Simulation summary

Calculations on monoclinic Cu₄PdSn [C2] with r2SCAN yield a density of 9.697 g/cm³, an average nearest-neighbour interatomic distance of 2.630 Å, a lattice parameter along the a axis of 8.013 Å, a lattice constant b of 4.688 Å, a lattice parameter c of 5.091 Å and an angle β between the conventional lattice vectors a and c of 120.9 degrees.
With r2SCAN, we obtain for monoclinic La₄As₂SbBi [P2/m] (+2.4% uniaxial strain along [100], other dimensions held) a near-Fermi-level density of states (DOS, window half-width ≈ 0.2 eV) of 0.068 states/eV per atom, an E(ε) − E(0) of 5.812 meV/atom and a uniaxial stress (+ tensile, − compressive) of 2.373 GPa.